According to MACE-MPA-0 (machine-learned potential), NiPdCoFe (Pmmm, #47) (-3% [100] uniaxial strain) has a strain energy Es of 4.899 meV/atom and an axial stress under uniaxial loading (tensile positive) of -3.816 GPa.